Q: What does PBEsol give for ScPt2Zn (P4/mmm)?
A: The resistivity times mean free path, ρλ (mean over directions) is 13.96 10⁻¹⁶ Ω m², the resistivity times mean free path, ρλ (in the basal plane) is 10.10 10⁻¹⁶ Ω m² and the Poisson's ratio (Hill average) is 0.364.

Q: What does PBEsol give for Ag1 C1 La2 (R-3m, No. 166)?
A: The resistivity times mean free path, ρλ (mean over directions) is 19.94 10⁻¹⁶ Ω m², the resistivity times mean free path, ρλ (in the basal plane) is 14.50 10⁻¹⁶ Ω m², the resistivity times mean free path, ρλ (along c) is 79.79 10⁻¹⁶ Ω m², the Poisson's ratio (Hill average) is 0.329, the longitudinal speed of sound in a polycrystal is 3.480 km/s and the transverse speed of sound in a polycrystal is 1.756 km/s.

Task: estimate the PBEsol result for Ga1 Pt2 Sc1 (P4/mmm, No. 123).
Answer: resistivity times mean free path, ρλ (mean over directions) 12.42 10⁻¹⁶ Ω m², resistivity times mean free path, ρλ (in the basal plane) 8.479 10⁻¹⁶ Ω m², resistivity times mean free path, ρλ (along c) 174.5 10⁻¹⁶ Ω m², Poisson's ratio (Hill average) 0.364, longitudinal speed of sound in a polycrystal 4.257 km/s and transverse speed of sound in a polycrystal 1.968 km/s

Task: estimate the PBEsol result for Al1 Cu1 Pd1 Zn1 (P4mm, No. 99).
Answer: resistivity times mean free path, ρλ (mean over directions) 8.479 10⁻¹⁶ Ω m², resistivity times mean free path, ρλ (in the basal plane) 8.244 10⁻¹⁶ Ω m², resistivity times mean free path, ρλ (along c) 8.991 10⁻¹⁶ Ω m² and Poisson's ratio (Hill average) 0.362

Q: What does PBEsol give for C1 Ge3 (P3m1, No. 156) ((10-10)-plane biaxial strain: -2.4%) (remark: doubtful)?
A: The resistivity times mean free path, ρλ (mean over directions) is 29.08 10⁻¹⁶ Ω m².

Q: What does PBEsol give for TiPtCu2 (P4/mmm)?
A: The resistivity times mean free path, ρλ (mean over directions) is 7.224 10⁻¹⁶ Ω m², the resistivity times mean free path, ρλ (in the basal plane) is 6.343 10⁻¹⁶ Ω m², the resistivity times mean free path, ρλ (along c) is 10.00 10⁻¹⁶ Ω m² and the Poisson's ratio (Hill average) is 0.408.

Q: What does PBEsol give for Al1 Ba2 Ca1 (P4mm, No. 99)?
A: The resistivity times mean free path, ρλ (mean over directions) is 20.73 10⁻¹⁶ Ω m², the resistivity times mean free path, ρλ (in the basal plane) is 17.04 10⁻¹⁶ Ω m², the resistivity times mean free path, ρλ (along c) is 36.59 10⁻¹⁶ Ω m², the Poisson's ratio (Hill average) is 0.230, the longitudinal speed of sound in a polycrystal is 2.885 km/s and the transverse speed of sound in a polycrystal is 1.708 km/s.

Q: What does PBEsol give for C1 Mo1 N1 Ta1 (Pmm2, No. 25) (remark: doubtful)?
A: The resistivity times mean free path, ρλ (mean over directions) is 45.96 10⁻¹⁶ Ω m².

Q: What does PBEsol give for Ge1 Nb1 Ru1 (P-6m2, No. 187)?
A: The resistivity times mean free path, ρλ (mean over directions) is 10.13 10⁻¹⁶ Ω m², the resistivity times mean free path, ρλ (in the basal plane) is 14.72 10⁻¹⁶ Ω m², the resistivity times mean free path, ρλ (along c) is 6.244 10⁻¹⁶ Ω m², the Poisson's ratio (Hill average) is 0.320, the longitudinal speed of sound in a polycrystal is 6.003 km/s and the transverse speed of sound in a polycrystal is 3.091 km/s.

Q: What does PBEsol give for Hf1 Sn1 Ta1 Ti1 (P4mm, No. 99)?
A: The resistivity times mean free path, ρλ (mean over directions) is 14.19 10⁻¹⁶ Ω m², the resistivity times mean free path, ρλ (in the basal plane) is 14.10 10⁻¹⁶ Ω m², the resistivity times mean free path, ρλ (along c) is 14.37 10⁻¹⁶ Ω m², the Poisson's ratio (Hill average) is 0.317, the longitudinal speed of sound in a polycrystal is 4.281 km/s and the transverse speed of sound in a polycrystal is 2.217 km/s.

Q: What does PBEsol give for Ag1 Ti1 Zr1 (I4mm, No. 107)?
A: The resistivity times mean free path, ρλ (mean over directions) is 15.92 10⁻¹⁶ Ω m², the resistivity times mean free path, ρλ (in the basal plane) is 17.90 10⁻¹⁶ Ω m², the resistivity times mean free path, ρλ (along c) is 13.04 10⁻¹⁶ Ω m², the Poisson's ratio (Hill average) is 0.329, the longitudinal speed of sound in a polycrystal is 4.923 km/s and the transverse speed of sound in a polycrystal is 2.485 km/s.

Task: estimate the PBEsol result for LuScSe2 (P4/mmm).
Answer: resistivity times mean free path, ρλ (mean over directions) 9.566 10⁻¹⁶ Ω m², resistivity times mean free path, ρλ (in the basal plane) 9.565 10⁻¹⁶ Ω m², resistivity times mean free path, ρλ (along c) 9.570 10⁻¹⁶ Ω m², Poisson's ratio (Hill average) 0.318, longitudinal speed of sound in a polycrystal 4.324 km/s and transverse speed of sound in a polycrystal 2.234 km/s

Q: What does PBEsol give for Cu1 Pt1 Ta1 (P-6m2, No. 187)?
A: The resistivity times mean free path, ρλ (mean over directions) is 8.212 10⁻¹⁶ Ω m², the resistivity times mean free path, ρλ (in the basal plane) is 10.10 10⁻¹⁶ Ω m², the resistivity times mean free path, ρλ (along c) is 5.975 10⁻¹⁶ Ω m², the Poisson's ratio (Hill average) is 0.341, the longitudinal speed of sound in a polycrystal is 4.643 km/s and the transverse speed of sound in a polycrystal is 2.278 km/s.

Task: estimate the PBEsol result for Al1 Rh1 Ru1 Ta1 (I-4m2, No. 119).
Answer: resistivity times mean free path, ρλ (mean over directions) 14.72 10⁻¹⁶ Ω m², resistivity times mean free path, ρλ (in the basal plane) 86.44 10⁻¹⁶ Ω m², resistivity times mean free path, ρλ (along c) 5.536 10⁻¹⁶ Ω m², Poisson's ratio (Hill average) 0.319, longitudinal speed of sound in a polycrystal 5.699 km/s and transverse speed of sound in a polycrystal 2.939 km/s

Task: estimate the PBEsol result for Au2 In1 Pt1 (I4/mmm, No. 139).
Answer: resistivity times mean free path, ρλ (mean over directions) 9.647 10⁻¹⁶ Ω m², resistivity times mean free path, ρλ (in the basal plane) 9.936 10⁻¹⁶ Ω m², Poisson's ratio (Hill average) 0.425, longitudinal speed of sound in a polycrystal 3.440 km/s, transverse speed of sound in a polycrystal 1.239 km/s and elastic Debye temperature 162.3 K

Q: What does PBEsol give for Mo1 Rh1 Zr2 (P4/mmm, No. 123)?
A: The resistivity times mean free path, ρλ (mean over directions) is 10.06 10⁻¹⁶ Ω m², the resistivity times mean free path, ρλ (in the basal plane) is 9.433 10⁻¹⁶ Ω m², the resistivity times mean free path, ρλ (along c) is 11.58 10⁻¹⁶ Ω m², the Poisson's ratio (Hill average) is 0.368, the longitudinal speed of sound in a polycrystal is 5.156 km/s and the transverse speed of sound in a polycrystal is 2.357 km/s.